| Crystal | Symmetry | Theory | Polycrystalline shear modulus in the Voigt-Reuss-Hill approximation [GPa] | VRH-averaged elastic modulus E [GPa] | Highest zone-center phonon frequency of the computed cell [1/cm] | Formation energy referenced to the Cmcm phases of CsAg2I3 and RbAg2I3 [meV/atom] | ν_H | Polycrystalline P-wave velocity [km/s] |
|---|---|---|---|---|---|---|---|---|
| CsRbAg4I6 | Amm2, orthorhombic | PET-OMAD-S (machine-learned potential) | 5.02 | 12.94 | 153.8 | 0.457 | 0.290 | 1.818 |